DFT results

low-density amorphous structure of InGaZnO₄ at 4.75 grams per cubic centimetre, O atom (bonded to 1 In, 1 Ga and 1 Zn; 3.95 Å from the defect) at an O vacancy (charge +2; the missing O was bonded to 3 In; nearest metals In at 2.4 Å, In at 2.6 Å, In at 2.9 Å, Zn at 3.1 Å and In at 4.0 Å)
functional: HSE06 on r2SCAN geometries
remark: such values missed their lab check; a learned potential made the glass
¹⁷O quadrupole coupling C_Q (eQV_zz/h): 6.08 MHz

splitting of an adsorbed H₂ molecule into 2 H adatoms on Ni(111)
functional: r2SCAN+rVV10//rev-vdW-DF2
remark: the same calculation in rev-vdW-DF2 missed its lab check; it probably has a faster way to split
intrinsic activation energy of the surface step, from the adsorbed reactant: 0.07 eV
saddle-point energy with respect to the gaseous reactant: -0.28 eV

pre-reaction complex of the gas-phase addition MoO₂F₂ + CH₃OH → MoO(CH₃O)(OH)F₂, singlet spin state
functional: ωB97M-V//ωB97X-D3(BJ)
remark: not checked against measurements
ΔH(298 K) relative to separated reactants: -60.8 kJ/mol

the gas-phase reaction RuCp2 + SiCl(OSiH3)3 → RuCpCl + Si(OSiH3)3(cyclo[CHCHCHCHCH]), second reactant: a molecular model of a chloride; surface modeled: silica
functional: r2SCAN-D4//ωB97X-D3(BJ)
remark: not checked against measurements
ΔH of reaction at 298 K: 254.1 kJ/mol

rhombohedral yttrium oxyfluoride, C on the F site
functional: DD-RSH-CAM
d_NN(C–O) at q = +5: 1.26 Å
off-centre displacement of the C atom at charge +5: 1.25 Å
d_NN(C–O) at q = +3: 1.28 Å
off-centre displacement of the C atom at charge +3: 0.42 Å
d_NN(C–O) at q = +1: 1.33 Å
off-centre displacement of the C atom at charge +1: 0.58 Å

wurtzite Al0.67Sc0.33N with Gd on 16.7% of the cation sites, stress-free, one quasi-random Al24Sc16Gd8N48 cell, uniform polarization reversal through the layered hexagonal structure
functional: r2SCAN+rVV10
remark: not checked against measurements
energy barrier for polarization reversal: 111.9 meV per formula unit
energy of the switched state referenced to the as-built state, dopants staying on the same sites: -0.6 meV per formula unit

anatase-phase TiO₂ with 1 Ca substituted for Ti and 1 O atom removed in a cell of 12 formula units, lowest-energy configuration found, zero stress, space group Cm, ideal anatase axes with a ≤ b
functional: PBEsol on r2SCAN+rVV10 geometries
remark: not checked against measurements
site-averaged aa component of the Ti Born effective charge tensor: 5.84 e
average Born effective charge of Ti along the b axis: 6.16 e
Born effective charge along c averaged over all Ti ions: 5.54 e
site-averaged aa component of the Ca Born effective charge tensor: 2.20 e
average Born effective charge of Ca along the b axis: 2.91 e
Born effective charge along c averaged over all Ca ions: 2.58 e

aqueous reaction HF + H13FSi9 (SMILES F[Si]12[SiH2][SiH]3[SiH2][SiH]([SiH2][SiH]1[SiH2]3)[SiH2]2) → H14F2Si9 (SMILES F[Si]1(F)[SiH2][SiH]2[SiH2][SiH]([SiH3])[SiH2][SiH]1[SiH2]2), 1 M undissociated species in pure water, implicit solvent only
functional: ωB97M-V/SMD//B3LYP-D4
remark: checked against only a few measurements; the continuum hydrates HF too weakly
reaction free energy at 25 °C: -106.0 kJ/mol
ΔE_rxn (electronic): -135.0 kJ/mol

one Cu atom on free-standing pristine monolayer GaSe, at the transition state for passing through
functional: r2SCAN+rVV10
normal distance to the central plane of the 2D layer: 2.40 Å
atoms-in-molecules (AIM) charge on Cu: 0.19 e
d_min(Cu–Se): 2.36 Å
d_min(Cu–Ga): 2.51 Å
ΔE_def(sheet): 0.48 eV

Si₄O₅N₂ with an amorphous structure, reaction Si-O + H2O → Si-OH + H-O of one molecule with one Si-O bond, pre-reaction complex at one representative 1.61 Å Si–O bond, attacked Si coordinated by 3 O and 1 N, leaving O by 2 Si, Si–O–Si angle 149°
functional: r2SCAN+rVV10
remark: a learned potential made the glass
Si–O distance (attacked atom to leaving atom): 1.63 Å
internuclear distance r between the attacked silicon and the oxygen of the attacking molecule: 3.20 Å
O–H distance (O from the molecule, H the transferred atom): 0.97 Å
distance between the leaving-group oxygen and the transferring hydrogen: 2.84 Å

MoSi₂ (molybdenum disilicide) [I4/mmm], C11b, (110)[1-11] shear at constant hydrostatic stress σ_h = 2 GPa (tensile), other σ_ij relaxed, stress and strain referenced to the state under σ_h alone
functional: r2SCAN
frequency of the softest non-translational phonon mode in a small supercell under 21% shear strain (negative values denote imaginary modes): 1.09 THz

third transition state in the aqueous cleavage of the Si-F bond of Si(OSiH3)(OH)2-F (a cluster model of fluorinated SiO2) by acid hydrolysis with H3O⁺, 3 further explicit waters, etchant at 1 mol/L, associative path; at this point: Si-F breaks and H transfer
functional: B3LYP-D4/C-PCM
Si-F bond distance (bond to the leaving group): 2.176 Å
imag. freq. (abs. value): 223 cm^-1